| formula | space group | functional | result |
|---|---|---|---|
| LuCuO2 | R-3m | optB86b-vdW | average volume per atom 14.6 Å^3/atom |
| AgAsS2 | R-3 | r2SCAN+rVV10 | elastic shear modulus 16 GPa; E 41 GPa |